Calculations on Ca3Rh2As4 (space group C2/m) with r²SCAN yield a volume-normalized absorption cross section of a small nanosphere in water (400–700 nm) of 19 μm²/μm³ and a volume-normalized absorption cross section of a small nanosphere in water (700–1350 nm) of 5.4 μm²/μm³. Calculations on Hf5Zn4Al (space group P4/mmm) with r²SCAN yield a volume-normalized absorption cross section of a small nanosphere in water (400–700 nm) of 13 μm²/μm³ and a volume-normalized absorption cross section of a small nanosphere in water (700–1350 nm) of 4.0 μm²/μm³. With r²SCAN, we obtain for Hf2TiNiCu2Al3 (space group Amm2) a volume-normalized absorption cross section of a small nanosphere in water (400–700 nm) of 15 μm²/μm³ and a volume-normalized absorption cross section of a small nanosphere in water (700–1350 nm) of 4.9 μm²/μm³. With r²SCAN+rVV10, we obtain for BaSr2Zn2Ge2 (space group R-3m) a volume-normalized absorption cross section of a small nanosphere in water (400–700 nm) of 21 μm²/μm³ and a volume-normalized absorption cross section of a small nanosphere in water (700–1350 nm) of 5.7 μm²/μm³. With r²SCAN, we obtain for V4W3Ru (space group Pmmm) a volume-normalized absorption cross section of a small nanosphere in water (400–700 nm) of 10 μm²/μm³ and a volume-normalized absorption cross section of a small nanosphere in water (700–1350 nm) of 3.6 μm²/μm³. Calculations on AgCu2TeS (space group P21/m) with r²SCAN yield a volume-normalized absorption cross section of a small nanosphere in water (400–700 nm) of 8.5 μm²/μm³ and a volume-normalized absorption cross section of a small nanosphere in water (700–1350 nm) of 20 μm²/μm³. With r²SCAN, we obtain for Zr2RhAu6 (space group C2/m) a volume-normalized absorption cross section of a small nanosphere in water (400–700 nm) of 12 μm²/μm³ and a volume-normalized absorption cross section of a small nanosphere in water (700–1350 nm) of 4.8 μm²/μm³. Calculations on Hf4GaC3 (space group P63/mmc) with r²SCAN yield a volume-normalized absorption cross section of a small nanosphere in water (400–700 nm) of 16 μm²/μm³ and a volume-normalized absorption cross section of a small nanosphere in water (700–1350 nm) of 5.6 μm²/μm³. Calculations on AgSb2TeS3 (space group R-3m) with r²SCAN+rVV10 yield a volume-normalized absorption cross section of a small nanosphere in water (400–700 nm) of 6.3 μm²/μm³ and a volume-normalized absorption cross section of a small nanosphere in water (700–1350 nm) of 2.1 μm²/μm³. Calculations on CaAgZnGa2 (space group I-4m2) with r²SCAN yield a volume-normalized absorption cross section of a small nanosphere in water (400–700 nm) of 22 μm²/μm³ and a volume-normalized absorption cross section of a small nanosphere in water (700–1350 nm) of 6.0 μm²/μm³. With r²SCAN, we obtain for MgAu2Zn4 (space group P42/mnm) a volume-normalized absorption cross section of a small nanosphere in water (400–700 nm) of 13 μm²/μm³ and a volume-normalized absorption cross section of a small nanosphere in water (700–1350 nm) of 3.0 μm²/μm³. Calculations on ScMg2Ag (space group I4/mmm) with r²SCAN yield a volume-normalized absorption cross section of a small nanosphere in water (400–700 nm) of 22 μm²/μm³ and a volume-normalized absorption cross section of a small nanosphere in water (700–1350 nm) of 5.6 μm²/μm³. With r²SCAN, we obtain for Zr5AuBi3 (space group P63/mcm) a volume-normalized absorption cross section of a small nanosphere in water (400–700 nm) of 15 μm²/μm³ and a volume-normalized absorption cross section of a small nanosphere in water (700–1350 nm) of 5.2 μm²/μm³. Calculations on TiNbCuAu (space group P4mm) with r²SCAN yield a volume-normalized absorption cross section of a small nanosphere in water (400–700 nm) of 12 μm²/μm³ and a volume-normalized absorption cross section of a small nanosphere in water (700–1350 nm) of 3.6 μm²/μm³. With r²SCAN, we obtain for B (space group P42/nnm) a volume-normalized absorption cross section of a small nanosphere in water (400–700 nm) of 22 μm²/μm³ and a volume-normalized absorption cross section of a small nanosphere in water (700–1350 nm) of 16 μm²/μm³. Calculations on La3NiAl5 (space group P-62m) with r²SCAN yield a volume-normalized absorption cross section of a small nanosphere in water (400–700 nm) of 13 μm²/μm³ and a volume-normalized absorption cross section of a small nanosphere in water (700–1350 nm) of 4.2 μm²/μm³.